First-principles data

Calculations on the (112̄0) surface plane of ordered Ta₀.₅Nb₀.₅N (P6̄m2, #187) (7.4 Å thick film) with DFT-PBE yield a mean distance to the nearest neighbour of 2.104 Å, a distance between the film's outermost nuclei of 5.922 Å and a shortest distance between two atoms of 2.010 Å.
With DFT-PBE, we obtain for a freestanding sheet of SiP an ionization potential of 5.8 eV.
Calculations on neutral antisite Sb on the S sublattice (Sb_S) (6-fold site) in a sheet of ordered Sb₂S₁.₅Te₁.₅ (20-atom supercell) with DFT-PBE yield a calculated widest gap near the Fermi level of 0.322 eV and a calculated gap between filled and empty levels of 0.000 eV.
Calculations on Zr substituting for Ta in TaNbCo6 (Fm-3m) (1 in 4) with DFT-PBEsol yield a density of states within about 0.4 eV of the Fermi level of 1.135 states/eV per atom.